| Formula | Symmetry | Functional | Interband imaginary permittivity ε″ at 3 eV | Interband imaginary permittivity ε″ at 5 eV |
|---|---|---|---|---|
| scandium molybdenum silicide Sc<sub>3</sub>Mo<sub>2</sub>Si<sub>3</sub> | P6<sub>3</sub>/mcm, hexagonal | r2SCAN meta-GGA | 14 | 9.8 |